| Formula | Case | Method | Remark | Ionization potential [eV] |
|---|---|---|---|---|
| CdS | sheet | PBE0@PBE | - | 6.15 |
| GeSb$_2$STe$_3$ | 2D form, -3% uniaxial strain in its plane, at right angles to a shortest lattice vector | GGA-PBEsol | doubtful | 4.76 |
| WSeTe | sheet, +0.5% uniaxial strain along a shortest lattice vector | GGA-PBEsol | - | 4.86 |
| MnBi$_2$Se$_4$ | 2D form | GGA-PBEsol | - | 5.14 |
| ordered In$_{0.5}$Ga$_{0.5}$S | 2D form, on the lattice of InGaSe2 | HSE06@PBE | doubtful | 6.70 |
| ordered GeSe$_{0.5}$Te$_{0.5}$ | 2D form | LDA | - | 4.48 |
| CrGaS2Br2 | sheet | GGA-PBEsol | doubtful | 5.78 |
| SnO | 2D form, +2% biaxial strain in its plane | GGA-PBE | - | 5.24 |
| InSbSeTe$_2$ | 2D form, on the lattice of BiSbSeTe2 | revTPSS | doubtful | 5.11 |
| WS$_2$ | 2D form | HSE06 | - | 6.08 |
| WTe$_2$ | 2D form | GGA-PBEsol | - | 4.76 |
| GeInSbTe$_4$ | 2D form | GGA-PBEsol | doubtful | 4.97 |
| Sb$_2$S$_3$ | 2D form, on the lattice of Sb2Se3 | GGA-PBE | - | 5.59 |
| SnGeSb4Te8 | sheet | GGA-PBE | - | 4.62 |
| ordered Hf$_{0.75}$Zr$_{0.25}$S$_{0.25}$Se$_{1.75}$ | 2D form | HSE03 | - | 5.92 |
| GaS | 2D form, +1.2% biaxial strain in its plane | GGA-PBE | - | 6.14 |